We ran rVV10 on Vac_Se^{×} (site 3 of 3) in W3VS5Se3 (P3m1, No. 156) (vs. pure elements, 36 atoms/cell) and found that its formation energy is 2.38 eV. When Br_Te in La2AsTe (R3m, No. 160) (substitution level 1/13) is calculated with PBEsol, the electronic density of states near the Fermi level (within about 0.4 eV) is 0.512 states/eV per atom. When CaYO2Cl (C2/m) is calculated with r²SCAN+D3(BJ)-ATM, the E_f is -3.43 eV atom⁻¹. When RhPd3As8(0001) surface (R-3, No. 148) (6.9 Å thick film) is calculated with r2SCAN (remark: doubtful: the cells may differ in a second way, such as a distortion that only some of them made, so their differences needn't come from the stated change), the surface energy σ is 1.31 J/m^2. When MgHf5N6 (C2/m) is calculated with vdW-DF2 (remark: doubtful: it includes the strain energy of another functional's geometry), the E_f is -1.78 eV atom⁻¹. When HfTiMoCo(110) surface (F-43m, No. 216) (6.6 Å thick film) is calculated with r2SCAN, the electronic density of states near the Fermi level (within about 0.2 eV) is 1.155 states/eV per atom. When Sc2VAlO6 (R3, No. 146) is calculated with MN12-SX, the calculated energy gap between occupied and unoccupied states is 3.468 eV and the largest local magnetic moment (spin contribution) is 1.838 μB. When a (11-20) film of HgGeS (about 9 Å thick, with Sn for the outermost Ge) is calculated with SOGGA, the ionization potential (IP) is 4.50 eV. When InAlAsSb(11-20) surface (P3m1, No. 156) (10.8 Å thick film) is calculated with LDA, the ionization potential (IP) is 5.04 eV. When Co2NiAgAl4 (Cmmm, No. 65) is calculated with r2SCAN, the electronic density of states near the Fermi level (within about 0.2 eV) is 0.455 states/eV per atom. When V_N^{×} (site 1 of 4) in Hf4CN3 (C2/m, No. 12) (simulation box of 48 atoms) is calculated with HISS, the electronic density of states near the Fermi level (within about 0.4 eV) is 0.225 states/eV per atom. When YZr5Zn6(001) surface (Immm, No. 71) (7.1 Å thick film) is calculated with WC, the electronic density of states near the Fermi level (within about 0.2 eV) is 1.255 states/eV per atom.